At the vdW-DF-cx level, nickelous oxide (NiO) [R3m] shows a net moment of 0.9 μB per atom.
According to rVV10, MnLa$_{2}$MgO$_{6}$ [R$\bar{3}$] has a net moment of 0.3 μB per atom.
At the BEEF-vdW level, GaInFe$_{6}$B [P$\bar{6}$] (moments aligned ferromagnetically) shows a net moment of 1.5 μB per atom.
At the LDA+U level, EuMg5 [P6/mmm] shows a net moment of 1.2 μB per atom.
According to DFT-PBEsol, Cu$_{3}$Ag$_{2}$Co$_{2}$ [Cm] has a net moment of 0.4 μB per atom.
At the hybrid DFT (HSE06) level, MnCdNa$_{2}$Cl$_{6}$ [R3] shows a net moment of 0.5 μB per atom.
According to HSE12, Ga$_{5}$Fe [I4/mcm] has a net moment of 0.4 μB per atom.
At the DFT (r2SCAN) level, FeBiO3 [Pm-3m] (remark: not the ground state) shows a net moment of 0.0 μB per atom. In experiments on FeBiO3 (perovskite), the saturation moment per atom is 0.01 μB (in a saturating field, 5 K, weak ferromagnetism of canted antiferromagnet, epitaxial film, SQUID magnetometry).
According to DFT-PBEsol, ZnRuLaSr$_{3}$O$_{8}$ [Amm2] (under biaxial strain of +1.6% in the (100) plane, other dimensions fixed) has a net moment of 0.2 μB per atom.
At the r2SCAN+D3(BJ) level, C$_{6}$H$_{14}$Cl$_{4}$CoSb$_{2}$ [P2$_{1}$/c] shows a net moment of 0.1 μB per atom.
According to DFT (LDA), manganese diboride (MnB$_{2}$) [P6/mmm] has a net moment of 0.0 μB per atom. Experiment gives it a saturation moment per atom of 0.0633 μB (AlB2 type).
According to DFT (r2SCAN), NiCo$_{2}$GeSi$_{2}$ [P4/mmm] has a net moment of 0.2 μB per atom.
At the LC-ωPBE level, FeLu$_{3}$O$_{6}$ [Cmc2$_{1}$] shows a net moment of 0.5 μB per atom.
At the DFT (r2SCAN) level, CrTiSb [Pnma] (remark: doubtful) shows a net moment of 0.0 μB per atom.
At the MS-B86bl level, half-Heusler BiPdEr shows a net moment of 0.9 μB per atom.
According to hybrid DFT (HSE06), MnSn$_{2}$Se$_{3}$S$_{3}$ [Cm] (+0.5% (001) biaxial strain) has a net moment of 0.3 μB per atom.
According to AM05, FeMnRb$_{2}$C$_{6}$N$_{6}$ [Fm$\bar{3}$m] (uniaxial strain ε = +0.5% along [111]) has a net moment of 0.1 μB per atom.
At the OFR2 level, GaPt$_{2}$Fe [I4/mmm] (uniaxial strain ε = +1% along [001]) shows a net moment of 0.8 μB per atom.
According to r2SCAN+rVV10, AgV$_{2}$Te$_{4}$ [P3m1] has a net moment of 0.4 μB per atom.
At the DFT (r2SCAN) level, MnPbBaO$_{4}$ [Fmm2] (cell parameters taken from BaCaMnO$_{4}$) shows a net moment of 0.0 μB per atom.
According to BEEF-vdW, Ga$_{5}$Mn$_{2}$Hf [I4/mmm] (moments aligned ferromagnetically) has a net moment of 0.6 μB per atom.
According to DFT (r2SCAN), Mo2Co3Pt2Ni [I-4m2] has a net moment of 0.5 μB per atom.
According to DFT (LDA), Fe7InN2 [Fm-3m] has a net moment of 1.0 μB per atom.
According to PBEsol+U, langasite Ba$_{3}$Fe$_{3}$Si$_{2}$TaO$_{14}$ (↑↑↓) has a net moment of 0.2 μB per atom.
At the HISS level, UAg$_{2}$F$_{6}$ [P$\bar{6}$2m] shows a net moment of 0.2 μB per atom.
At the HSE03 level, NiSr$_{3}$As$_{2}$O$_{9}$ [P$\bar{3}$m1] (cell parameters taken from Sr$_{3}$NiSb$_{2}$O$_{9}$) shows a net moment of 0.1 μB per atom.
According to hybrid DFT (HSE06), GaAlMn$_{2}$Ge$_{2}$ [Imma] (moments aligned ferromagnetically) has a net moment of 1.0 μB per atom.
According to DFT-PBEsol, Ir$_{6}$CrZr [P4/mmm] (cell parameters taken from TaCrIr$_{6}$) has a net moment of 0.1 μB per atom.
At the DFT (r2SCAN) level, CrAg$_{2}$S$_{2}$F [P$\bar{3}$m1] (parallel spin configuration) shows a net moment of 0.5 μB per atom.
According to HISS, FeCo3Pt3 [Cm] has a net moment of 1.5 μB per atom.
At the MS-PBEl level, Mn$_{2}$PdFeN [P4/mmm] shows a net moment of 2.1 μB per atom.
At the MVS level, VCa$_{2}$O$_{4}$ [I4/mmm] shows a net moment of 0.1 μB per atom.